r²SCAN+rVV10 run on MeCHO adsorbed on Co(0001), with a full layer of H in fcc hollows, coverage 1.19 per nm², intact (remark: at best metastable, as a reacted form is lower in r2SCAN+rVV10) finished: closest nonbonded contact between adsorbate O and surface Co = 3.45 Å, largest C-O bond length change, adsorbed minus free molecule = 0.004 Å, largest C-C bond length change upon adsorption = -0.002 Å, largest C-H bond length change, adsorbed minus free molecule = 0.002 Å